DFT results

Formula & Space group & System & Method & Remark & Result \\
\hline
perovskite KNiF3 & - & (001) biaxial strain, ε∥ = +1.5%, ε⊥ = 0 & DFT-PBEsol & doubtful & mh* (harmonic average over directions) 8.377 m_0 \\
C10H15N3O8 & #1 & - & v2-sregTM & - & theoretical bandgap energy 4.5 eV \\